First-principles data

Calculations on the ordered Hf0.8Ti0.2C(100) surface [I4/m, No. 87] (10.8 Å slab) with DFT-r2SCAN yield an average nearest-neighbour interatomic distance of 2.200 Å, a height difference between the highest and lowest nuclei in the film of 10.16 Å and a minimum distance between any two atoms of 2.080 Å.
Calculations on a neutral Cu monovacancy (V_Cu) (site 3 of 4) in hexagonal cuprous phosphide (calculated in a cell of 24 atoms) with DFT-PBEsol yield a near-Fermi-level density of states (DOS, window half-width ≈ 0.4 eV) of 0.184 states/eV per atom.
Calculations on Ti2NiP [P21/m, No. 11] with DFT-r2SCAN yield a near-Fermi-level density of states (DOS, window half-width ≈ 0.2 eV) of 0.672 states/eV per atom.
Calculations on neutral interstitial N (N_i) in YNi4In [F-43m, No. 216] (calculated in a cell of 24 atoms) with TASK yield a near-Fermi-level density of states (DOS, window half-width ≈ 0.4 eV) of 0.691 states/eV per atom.
With r2SCAN+rVV10, we obtain for a neutral As monovacancy (V_As) (site 3 of 5) in In6As5Sb [C2, No. 5] (36-atom supercell, referenced to the pure elements) an E_f of 2.8 eV.
Calculations on the InGa4Bi(11-20) surface [P6/mmm, No. 191] (11.8 Å slab) with DFT-HSE06 (remark: doubtful) yield a near-Fermi-level density of states (DOS, window half-width ≈ 0.2 eV) of 0.411 states/eV per atom.
Calculations on Y3Ni2AuIn3 [P31m] with optB88-vdW yield a near-Fermi-level density of states (DOS, window half-width ≈ 0.4 eV) of 0.638 states/eV per atom.
With DFT-PBEsol, we obtain for a neutral Al vacancy (next to 2 As and 2 P) in Ga2Al2PAs3 [Cm] (32-atom cell, from the pure elements) an E_f of 4.2 eV.
Calculations on the (101) surface of ScCr2Ga4 [I4/mmm] (11.8 Å film) with r2SCAN+rVV10 (remark: doubtful: the cells may be in different spin or electronic states, so their differences needn't come from the stated change) yield a largest local spin magnetic moment μ_spin of 3.530 μ_B.
With DFT-r2SCAN, we obtain for Ba on the La site (Ba_La) (site 1 of 2) in La3Ag3Zn8 [C2/m, No. 12] (1 out of 6) a near-Fermi-level density of states (DOS, window half-width ≈ 0.4 eV) of 0.494 states/eV per atom.
With DFT-HSE06, we obtain for Pb on the Sb site (Pb_Sb) in Ti4C2SbP [P-6m2, No. 187] (1 out of 4) a near-Fermi-level density of states (DOS, window half-width ≈ 0.4 eV) of 0.349 states/eV per atom.
With BEEF-vdW, we obtain for a neutral Ac interstitial (Ac_i) in LiAcSbH [P3m1, No. 156] (calculated in a cell of 32 atoms) a calculated largest Eg near the Fermi energy of 0.596 eV and a calculated E_LUMO − E_HOMO of 0.000 eV.
Calculations on the (11-20) surface of InSbSnS [R3m] (7.1 Å film) with DFT-PBEsol yield an electron affinity (EA) of 4.0 eV.
Calculations on neutral antisite Tl on the Sn sublattice (Tl_Sn) in Tl2Cu2SnSe4 [Fmm2, No. 42] (36-atom supercell, referenced to the pure elements) with WC (remark: doubtful: it includes the strain energy of another functional's geometry) yield an E_f of 0.7 eV.
Calculations on the ZrAsS(100) surface [Immm, No. 71] (3.6 Å slab) with DFT-PBEsol yield a calculated energy band gap of 0.0 eV.
With DFT-r2SCAN, we obtain for Zn on the Fe site (Zn_Fe) in L12 Fe3Ga (1 out of 24) a near-Fermi-level density of states (DOS, window half-width ≈ 0.4 eV) of 0.470 states/eV per atom, a spin polarisation near the Fermi level of -37.51 %, a total magnetic moment per cell of 56.51 μ_B and a largest local spin magnetic moment μ_spin of 2.671 μ_B.
Calculations on Hg on the Zn site (Hg_Zn) in Zr3Pt2PdZn3 [P31m, No. 157] (1 out of 9) with rev-vdW-DF2 yield a near-Fermi-level density of states (DOS, window half-width ≈ 0.4 eV) of 0.630 states/eV per atom.
Calculations on Sc4ZrN4 [I4/m, No. 87] with DFT-HSE06 (remark: doubtful: it includes the strain energy of another functional's geometry) yield an enthalpy of formation of -1.8 eV per atom.
With optB88-vdW, we obtain for the ordered W0.5Mo0.5(010) surface [Cmme, No. 67] (8.9 Å slab) a workfunction of 4.5 eV.
Calculations on S on the N site (S_N) (next to 1 C) in α-cobalt(II) dicyanamide (1 out of 24) with r2SCAN+rVV10 (remark: doubtful: it includes the strain energy of another functional's geometry) yield a substitutional energy of 1.5 eV.
With DFT-HSE06, we obtain for La3Pt3Ni [Imm2, No. 44] a near-Fermi-level density of states (DOS, window half-width ≈ 0.2 eV) of 0.580 states/eV per atom.
Calculations on Ba2Pd6BAs [R-3m, No. 166] with DFT-HSE06 yield a near-Fermi-level density of states (DOS, window half-width ≈ 0.4 eV) of 0.395 states/eV per atom.
Calculations on Ti2TaRu6Al3 [P-3m1, No. 164] with vdW-DF-cx yield a near-Fermi-level density of states (DOS, window half-width ≈ 0.4 eV) of 0.691 states/eV per atom.
Calculations on a sheet of LaPtI [P-3m1] (1 layer) with r2SCAN+rVV10 yield an electron affinity (EA) of 3.9 eV.
Calculations on a neutral Se vacancy (next to 2 Pt and 1 Te) in a sheet of PtTeSe4 (36-atom cell) with DFT-HSE06 (remark: doubtful) yield a calculated largest Eg near the Fermi energy of 0.525 eV.
With GW (G0W0@r2SCAN), we obtain for Zn2NI [Pnma] a calculated largest Eg near the Fermi energy of 3.093 eV and a calculated E_LUMO − E_HOMO of 3.093 eV.
Calculations on the La2CuSi2(010) surface [C2/m, No. 12] (6.3 Å slab) with DFT-HSE06 yield a workfunction of 3.3 eV.
Calculations on Au on the Ir site (Au_Ir) in IrAg2CuAl4 [P3m1, No. 156] (1 out of 4) with vdW-DF yield a near-Fermi-level density of states (DOS, window half-width ≈ 0.4 eV) of 0.216 states/eV per atom.
Calculations on a neutral N interstitial in La2PtAl3 [R-3m] (24-atom cell) with DFT-r2SCAN yield a maximum host-atom displacement of 0.230 Å.
Calculations on a (100) thin film of TiPt8 (thickness of about 8 Å, with substitution of the outermost Pt by Pd) with DFT-r2SCAN yield a workfunction of 4.7 eV.
With DFT-PBEsol, we obtain for Ca3Cu6As3SbP2 [P31m, No. 157] a calculated energy band gap of 0.0 eV.
Calculations on Hf2AlGe4 [P-4m2] with HISS yield a near-Fermi-level density of states (DOS, window half-width ≈ 0.4 eV) of 0.222 states/eV per atom.